Simulation summary

| Formula | System | Method | Remark | Result |
|---|---|---|---|---|
| methylated a-SiO2 (SiOCH model) with 2.8 Si-CH3 and 1.4 OH per nm² | (diisopropylamino)silane adsorbed, 1.45 nm² cell, gas at 10 Pa | transition-state theory on r²SCAN+rVV10 | not checked against measurements; one patch of a glass that a learned potential made; the slab may have a lower form | log10(θ) at adsorption-desorption equilibrium for the intact molecule, 250 °C, reactions ignored -8.1 |
| free-standing HfO2 slab (parent phase: monoclinic P21/c, orientation: (001), cation layers: 6) | in-plane lattice relaxed, with areas as cut, bare | r²SCAN+rVV10 | not checked against measurements | mean Bader charge of the cations in cation layer 1, counted inward from the surface and averaged over the two faces 2.59 e; mean Bader charge of the cations in cation layer 2, counted inward from the surface and averaged over the two faces 2.65 e; mean Bader charge of the cations in cation layer 3, counted inward from the surface and averaged over the two faces 2.65 e |